Simulation summary

| formula | space group | theory | result |
|---|---|---|---|
| Zr₃ON | R3̄, no. 148 | r²SCAN+rVV10 | density 7.04 g/cm³; energy above competing phases 35 meV/atom; cohesive energy 7.11 eV/atom; states at Fermi level 0.49 per eV per atom |
| CdBeS₂ (cadmium beryllium sulfide) | I4̄2d, no. 122 | r²SCAN | density 4.04 g/cm³; energy above competing phases 35 meV/atom; cohesive energy 3.67 eV/atom |